First-principles data

Crystal; Space group; Functional; Highest polar longitudinal frequency [cm-1]; observed
monoclinic SrVF5; C2/c; r²SCAN+U and HSE06; 685; -
CdAlSbSe; R3m; r²SCAN and r²SCAN+rVV10; 366; -
h-BN; -; r²SCAN and r²SCAN+rVV10; 1623; BN (zincblende, F-43m): zone-centre LO phonon 162 meV (approximate value, Raman spectroscopy)
cubic ZnSc2S4; Fd-3m; r2SCAN; 400; -
Li4SrN2; I41/amd; r2SCAN; 754; -
chalcopyrite AgInS2; I-42d; r2SCAN; 344; -
monoclinic FeAsO4; P21/c; r²SCAN+U and HSE06; 990; -
orthorhombic Gd2WO6; P2_12_12_1; r²SCAN and HSE06; 839; -
rhombohedral HfZr3Se8; R-3m; r²SCAN and r²SCAN+rVV10; 263; -
calcite-type AlBO3; R-3c; r2SCAN; 1452; -
CdIn4I6; P4/mnc; r²SCAN and r²SCAN+rVV10; 152; -
triclinic ErCuW2O8; P-1; r2SCAN; 915; -
orthorhombic NaGaBr4; Pnma; r²SCAN and r²SCAN+rVV10; 304; -
Bi(TeO3)F; Pca21; r2SCAN; 767; -
monoclinic LiBa2B5O10; P2_1/m; r2SCAN; 1499; -
Na4Zr2Si3O12; R-3c; r2SCAN; 1104; -